Simulation summary

When the (100) surface of Ni2AlBi [Pmn21] (7.9 Å film) is calculated with DFT (PBE), the N(E) within ~0.2 eV of E<sub>F</sub> is 0.546 states/eV per atom. We ran DFT (PBE) on the MoSi2-type Ti<sub>2</sub>Zn(110) surface [No. 139] (10.6 Å film) and found that its N(E) within ~0.2 eV of E<sub>F</sub> is 1.352 states/eV per atom. We ran PBE+D3(BJ) on 2H-lanthanum dibromide and found that its N(E) within ~0.2 eV of E<sub>F</sub> is 1.466 states/eV per atom. When the (111) surface plane of copper (Cu) [No. 225] (12.6 Å film) is calculated with DFT (PBEsol), the N(E) within ~0.2 eV of E<sub>F</sub> is 0.303 states/eV per atom. We ran vdW-DF-C09 on the rock-salt titanium carbide(001) surface [No. 225] (12.9 Å film) and found that its N(E) within ~0.2 eV of E<sub>F</sub> is 0.135 states/eV per atom. When Cr<sub>3</sub>TaCN<sub>3</sub> [No. 156] is calculated with DFT (r2SCAN), the N(E) within ~0.2 eV of E<sub>F</sub> is 0.395 states/eV per atom. We ran DFT (PBE) on the TaTi(110) surface [No. 221] (11.6 Å film) and found that its N(E) within ~0.2 eV of E<sub>F</sub> is 1.829 states/eV per atom. When Au [Im-3m] is calculated with PW91, the N(E) within ~0.2 eV of E<sub>F</sub> is 0.285 states/eV per atom and the Fermi-surface average of v<sub>F</sub> is 14.02 10⁵ m/s. We ran r²SCAN+rVV10 on the C40 tantalum disilicide(0001) surface [No. 181] (4.4 Å film) and found that its N(E) within ~0.2 eV of E<sub>F</sub> is 0.546 states/eV per atom. When GeSiC [No. 12] is calculated with DFT (PBEsol), the N(E) within ~0.2 eV of E<sub>F</sub> is 0.074 states/eV per atom. We ran DFT (PBE) on ZrTiInN [P-6m2] and found that its N(E) within ~0.2 eV of E<sub>F</sub> is 0.515 states/eV per atom, its isotropic shear modulus μ (Hill approximation) is 82.00 GPa, its Young's modulus E in the Hill approximation is 204.1 GPa, its C<sub>11</sub> is 239.2 GPa, its C<sub>12</sub> is 69.05 GPa and its C<sub>13</sub> is 88.22 GPa. When the BiPd(11-20) surface [No. 194] (4.3 Å film) is calculated with DFT (PBEsol) (remark: doubtful), the N(E) within ~0.2 eV of E<sub>F</sub> is 0.567 states/eV per atom.